Computed values

beta-LiPb, neutral missing lithium atom (v_Li), 32-atom cell, Pb-rich by PET-OMAD-S (machine-learned potential) => E_f 0.20 eV
1T-PtTe2, neutral platinum antisite on the tellurium site (Pt_Te), 27-atom cell, Pt-rich by SevenNet-0 (machine-learned potential) => E_f 0.20 eV